When the aqueous half-reaction [WOF2(OH)2]⁻ + H2O + H⁺ + e⁻ → [WF2(OH)3(H2O)]⁻ is calculated with ωB97M-V/SMD//B3LYP-D4 with 12 explicit outer waters (remark: the method's mean absolute error on like measurements is 0.19 V), the standard electrode potential relative to the standard hydrogen electrode (SHE) is -0.79 V. We ran DD-r²SCAN on substitutional Te on the O site (Te_O) in B4 ZnO (total spin moment of 0 μB in the +6 charge state and 1 μB in the +5 charge state) (remark: the same atoms are lower as another defect; it has rearranged away from the named sites; one charge is never the lowest (negative U); an unsure charge correction; from an extrapolated curve; such values missed their lab check) and found that its Franck–Condon relaxation energy in charge state +5 after a vertical transition from charge state +6 is 2.56 eV. When the silicon nitride wet-etch step in which aqueous HF with HCl breaks the Si-N bond of the model cluster Si(NHSiH3)2(NH2)-NH2 (associative mechanism, not the lowest pathway located, 3 additional explicit waters, preformed etchant complex at 1 mol/L) is calculated with r²SCAN-D4/SMD//B3LYP-D4 (remark: this method missed its lab check; ωB97M-V's Si-N barriers are far below those from measured etch rates), the effective activation Gibbs energy at 25 °C (maximum rise above the lowest preceding minimum, reactants included) is 39.8 kJ/mol. We ran r2SCAN on an In atom (bonded to 6 O; to 7 O without the defect; 2.41 Å from the defect) at an O vacancy (charge +2; the missing O was bonded to 4 In; nearest metals In at 2.1 Å, In at 2.2 Å, In at 2.4 Å, In at 2.7 Å and In at 3.2 Å) in a-In-Ga-O (cation ratio In:Ga = 2:1) (remark: such values missed their lab check, which had only other elements; a learned potential made the glass) and found that its ¹¹⁵In NQCC (C_Q) is -176 MHz and its quadrupolar asymmetry is 0.52. When Si–Si bond oxidation by H2O2 in the presence of HF in water (SiH(SiH3)(OH)-SiH3 cluster model of Si) (3 additional explicit waters, 1 M preassociated etchant, alternative (not the lowest) path, multistep oxidation) is calculated with ωB97M-V/C-PCM//B3LYP-D4 (remark: this method missed its lab check), the effective activation Gibbs energy at 25 °C (maximum rise above the lowest preceding minimum, reactants included) is 113.6 kJ/mol. When the removal of one surface atom as Ir(g) on initially bare Ir(100), after adsorbing 6.8 O per nm² (1.18 nm² cell) is calculated with r²SCAN+rVV10 (remark: not checked against measurements; an upper bound), the lowest-energy removal cost among the sites examined, any ligands taken off the surface is 8.62 eV. We ran HSE06 ΔSCF on r²SCAN+rVV10 geometries on a C atom (bonded to N and 2 C, and to La of the surface) of intact adsorbed aniline on bare hexagonal La2O3(0001) (coverage 0.83 per nm²) (remark: its lab check passed, but had no case like this; a little less sure, as it converged slowly) and found that its C 1s binding energy (referenced to the vacuum level of the adsorbate-free surface, calibrated to one measured line) is 291.09 eV. We ran r²SCAN+rVV10//rev-vdW-DF2 on the reaction Al(C2H5)2(EtCp)* → Al(C2H5)2* + (EtCp)* on Al/Co-terminated CoAl(110) (remark: the same calculation in rev-vdW-DF2 missed its lab check; an adsorbate's ring lies on the surface, and has nearly left its metal; the energy of spin polarization is rev-vdW-DF2's; the slab's lower magnetic state isn't used) and found that its activation energy from the adsorbed reactant is 0.69 eV. When Y-O bond breaking by F⁻(aq) in Y2O3 modeled as an Y(OH)2(H2O)-OY(OH)2(H2O) cluster (explicit solvation by 3 further H2O, 1 mol dm⁻³ etchant, mechanism in which the metal first coordinates the new ligand) is calculated with ωB97M-V/SMD//B3LYP-D4 (remark: this method missed its lab check; includes the metal's uptake of water; the metal may hold too few waters; forms with a further bridge, which can be much lower, were left out), the electronic energy ΔEel of the second TS (H transfer with rupture of the Y–O bond) referenced to the infinitely separated reactants is -117.4 kJ/mol. When CHC/Ni2Al3(10-11) adlayer system with Al termination (in-plane cell area 1.21 nm²) is calculated with RPBE//rev-vdW-DF2 (remark: not checked against measurements; at best metastable in rev-vdW-DF2), the E_form per adsorbate (mean, 7.4 nm⁻², reference states CH4(g), H2(g)) is 4.00 eV and the E_form per adsorbate (mean, 8.3 nm⁻², reference states CH4(g), H2(g)) is 4.11 eV. We ran HSE06 on La on Hf's site next to N on O's site in HfZrO4 [Pc] (polar orthorhombic phase, Hf and Zr in alternate (001) planes, charge +1, spin 1/2, on the O site with 2 Hf and 2 Zr at a mean 2.19 Å, about C1 symmetry, nucleus: Zr with 7 O at 2.00 to 2.38 Å and 1 N at 2.15 Å, 2.15 Å from the atom with the most spin) (remark: this charge is never the stable one) and found that its e²qQ/h (⁹¹Zr) is 50.7 MHz, its η_EFG is 0.78, its Voronoi atomic spin population ρ is -0.006 electrons, its spin-up minus spin-down s occupation in the atom's PAW sphere is -0.002 electrons and its d-projected spin magnetization within the atom's PAW sphere is -0.005 electrons. We ran HSE06 on r²SCAN geometries on an In atom (bonded to 6 O; 2.61 Å from the defect) at interstitial H (charge -1; as a hydroxyl; nearest metals In at 2.4 Å, Zn at 2.5 Å, Zn at 2.5 Å, In at 2.6 Å and Zn at 3.4 Å) in amorphous In-Zn oxide (In:Zn = 1:2) (remark: such values missed their lab check, which had only other elements; a learned potential made the glass; it may ionize in a larger cell; metals trap two of the electrons, and in HSE06 such forms are almost never as stable as charge +1) and found that its ¹¹⁵In NQCC (C_Q) is 101 MHz. When the Bi-Te pair (Bi_Si–Te_Si) in Si-I (charge +1, atom: Bi with 3 Si at 2.63 Å and 1 Te at 3.23 Å, part of the defect) is calculated with r²SCAN ΔSCF (remark: such values missed their lab check, which had only other elements; one k-point can split like atoms by about 0.3 eV; the frozen core may make Bi's shifts too large), the Bi 4f BE shift referenced to the bismuth-on-silicon defect with charge +1 is -0.74 eV, the initial-state contribution to the Bi 4f core-level shift relative to substitutional Bi on the Si site in charge state +1 is -0.71 eV and the final-state contribution to the Bi 4f core-level shift relative to Bi on the Si site in charge state +1 is -0.03 eV. When the As-N pair (As_Ga–N_As) in zinc-blende GaAs (charge 0, C3v symmetry, atom: the defect's N, with 3 Ga as neighbours) is calculated with r2SCAN, the largest wavenumber from the one-atom partial Hessian (rest of the lattice frozen) is 597 cm^-1, the Einstein wavenumber along the intermediate principal axis (all other atoms fixed) is 597 cm^-1 and the Einstein wavenumber along the softest principal axis (all other atoms fixed) is 244 cm^-1. We ran r2SCAN on the vacancy-vacancy pair (V_Te–V_Zn) in zinc-blende ZnTe (most stable configuration of each charge state) (remark: not checked against measurements) and found that its relaxation volume in charge state 0 is 3.0 Å³, its slope of the defect formation energy versus biaxial strain in the (001) plane (tensile positive) for charge state 0 is -8 meV/%, its strain derivative of the defect formation energy for uniaxial stress along [110] (tensile strain positive), charge state 0, minimum over defect orientations is -12 meV/% and its strain sensitivity of the defect formation energy under [110] uniaxial tensile stress, signed maximum over orientations (q = 0) is 4 meV/%. When cleavage through a sheet of F on Si sites in the (111) plane of cubic CoSi2 [Fm-3m] (fluorite prototype, 2.05 F/nm² or 1 per 4 primitive cells in the plane, uncharged cell, cleavage between planes with d = 1.53 Å, Si outermost on both fracture surfaces, F on the surface once the cleaved slab is relaxed) is calculated with r2SCAN, the net Bader charge of fluorine is -0.73 e, the d_min(F-Co) is 2.076 Å and the height h_F above the highest host surface atom is 0.36 Å. When the band of the O-H stretch of weakly hydrogen-bonded OH bonded to Si (2 modes per cell) at the reacting site after the step O-MoCl4* + SiH4 → O-MoHCl3* + SiH3Cl (earlier: MoCl5 binds at O-H and loses Cl as HCl) on low-cristobalite SiO2(101) (single-silanol coverage: 4.9 nm⁻²) (in-plane cell area of 1.6 nm²) is calculated with rev-vdW-DF2 (remark: such values missed their lab check in r2SCAN+rVV10; the product may have lower forms), the harmonic freq. (intensity-weighted avg.) is 3602 cm^-1. When Si–O bond hydrolysis of Si(OH)3-OH in water (associative mechanism, in pure water, 6 extra water molecules treated explicitly) is calculated with ωB97M-V/C-PCM//B3LYP-D4 (remark: this method missed its lab check), the effective activation Gibbs energy at 25 °C (maximum rise above the lowest preceding minimum, reactants included) is 87.0 kJ/mol and the common logarithm of the transition-state theory (TST) rate per bond per second in pure water at 25 °C is -2.5. When P on N's site next to interstitial Li in wurtzite GaN [P63mc] (charge +1, atom: Li with 3 N at 1.98 to 1.99 Å, 6 Ga at 2.34 to 2.45 Å and 1 P at 2.54 Å, part of the defect) is calculated with r2SCAN, the ground-state Bader charge of Li is 0.81 e. We ran PBEsol on HSE06 geometries on substitutional Li on the Ga site (Li_Ga) in β-Ga2O3 (charge -1, spin 1/2, on the Ga site with 4 O at a mean 1.84 Å, about Cs symmetry, nucleus: Ga with 6 O at 1.93 to 2.10 Å, 2.01 Å from the atom with the most spin, mean of 2 alike) and found that its e²qQ/h for ⁶⁹Ga is 10.9 MHz and its Voronoi atomic spin population ρ is -0.005 electrons. When a bilayer of WSiGeN4 (N-Ge-N-W-N-Si-N from the bottom) on WSi2N4 in AbBcBbA AcCbCcA stacking (stacking order: bottom → top, anions: uppercase, in-plane lattices: strained to match) is calculated with r²SCAN+rVV10 (remark: not checked against measurements), the energy of this stacking minus that of AbBcBbA BaAcAaB stacking is 85.86 meV per unit cell, the distance from the top atomic plane of the lower layer to the bottom atomic plane of the upper layer is 3.440 Å and the electrostatic potential step Δφ across the slab (vacuum above minus below) is 545.5 mV. When the reaction Al(CH3)3* → Al(CH3)2* + CH3* on Al/Ir-terminated IrAl(110) precovered with 9.8 F per nm² (in-plane cell area 1.02 nm²) is calculated with harmonic transition-state theory on optB88-vdW//rev-vdW-DF2 (remark: the same calculation in rev-vdW-DF2 missed its lab check on clean surfaces' barriers; the layer has a lower arrangement that the search missed; the surface itself rearranges; the layer rearranges into a higher form than its reference, and a lower one may exist; the search may have missed a lower arrangement of the layer; may include a further rebuilding of the surface; an earlier saddle may be higher), the log10 of the reactive uptake coefficient at 300 °C, excluding site blocking by the layer is 0.0. We ran HSE06 on a Si vacancy with added 3 H near the interface of SiO2 on 4H-SiC(11-20) (depth 2.3 Å in 4H-SiC, interface 1) (remark: one site in one model; shallow levels aren't counted) and found that its favored charge state with the Fermi energy at the 4H-SiC VBM is 0.00 e and its stable defect charge in the n-type limit (EF = E_CBM) of 4H-SiC is -1 e. When the reaction Ti(tfac)2* + Htfac(g) → Ti(tfac)3* + H* (on O) (tfac = trifluoroacetylacetonate) at a top Ti atom (originally bonded to 5 O) on bare anatase TiO2(101) (1.55 nm² cell) is calculated with r²SCAN+rVV10 (remark: not checked against measurements; a state may be metastable; crowded by its periodic images), the reaction energy for uptake of the ligand is -0.81 eV.